Formula, Space group, Case, Method, Remark, Result
trigonal WTaS₃Te, "P3m1, #156", -, optB88-vdW, -, bulk modulus B 55 GPa
rhombohedral HfZrC₂ (hafnium zirconium carbide), "R-3m, #166", "(10-10) face, film thickness 3.8 Å", GGA-PBE, -, conduction band minimum below the vacuum level 3.27 eV
orthorhombic NiGe, Pnma, "(100) surface, 5.3 Å film", GGA-PBE, doubtful: it includes the strain energy of another functional's geometry, surface energy γ 1.52 J/m^2
α-Sn, Fd-3m, "(111) surface, 7.6 Å film, hydrogen-capped", optB88-vdW, -, workfunction 4.83 eV
monoclinic BiSbSTe₂, "C2/m, #12", -, PBE+D3, -, Voigt–Reuss–Hill shear modulus 16.54 GPa; VRH Young's modulus 41.05 GPa
hexagonal CsNiCl₃ (cesium nickel chloride), "P6₃/mmc, #194", "neutral chlorine vacancy, 30-atom supercell", GGA-PBEsol, -, mean outward displacement of first-shell atoms from the defect site 0.115 Å; greatest distance moved by any host atom 0.157 Å
orthorhombic SnSi₂C₃, "Cmc2₁, #36", -, r²SCAN, -, hole eff. mass (directional harmonic avg.) 0.595 m0; Voigt–Reuss–Hill shear modulus 155.7 GPa; VRH Young's modulus 369.3 GPa; maximum zone-centre vibrational frequency of the computational cell 830.6 1/cm; mixing energy relative to SiC and SnC in the P63mc structure 23.34 meV/atom
bcc In, -, "(0 0 1) face, film thickness 11.4 Å", GGA-PBE, -, mean nearest-neighbour distance 3.258 Å; separation of the film's two opposite outermost atomic planes 9.287 Å; shortest interatomic distance d_min 3.256 Å
MoRuNi, C2/m, -, MACE-MPA-0 (machine-learned potential), -, frequency of the lowest Γ-point optical mode (negative values denote imaginary frequencies) 82.61 1/cm
rhombohedral InAlSb₂ (indium aluminum antimonide), "R3m, #160", "magnesium on the indium site, 1 out of 7", GGA-PBE, -, a 4.521 Å; cell length c 22.35 Å; ⟨d⟩ from the doped site to its 4 NNs 2.786 Å; per-atom volume change ΔV/V0 -0.562 %
monoclinic GeSi₇, "Pm, #6", "phosphorus on the silicon site (site 7 of 7), 1 out of 28", GGA-PBEsol, doubtful: it includes the strain energy of another functional's geometry, substitution energy 0.21 eV
monoclinic MoSeTe, "P2₁/m, #11", -, LDA, doubtful: it includes the strain energy of another functional's geometry, heat of formation -0.40 eV atom⁻¹